Calculated properties

## KLaTi2O6 (Amm2), +1% biaxial strain in the (001) plane
GGA-PBEsol results
maximum first-shell bond length around lanthanum: 2.780 Å
strain along the (001) plane normal: -0.657 %